{"formula": "α-cristobalite SiO2(101) with 4.9 single silanols per nm²", "case": "band of the O-H stretch of weakly hydrogen-bonded OH bonded to Si (the higher in wavenumber of 2 such; one mode per cell) at the reacting site before the step O-HfI3* + NH3 → O-HfI2(NH2)* + HI (earlier: HfI4 binds at O-H and loses I as HI), 1.6 nm² cell", "xc": "PBEsol", "remark": "such values missed their lab check in r2SCAN+rVV10", "ω_harm [cm⁻¹]": 3620}